We ran DFT-r2SCAN on Hg3Ni2Te2Cl6 [P-3m1, #164] and found that its formation energy from the elements is -0.78 eV/atom. We ran DFT-r2SCAN on ReFe4Co intermetallic [P3, #143] and found that its formation energy from the elements is 0.22 eV/atom.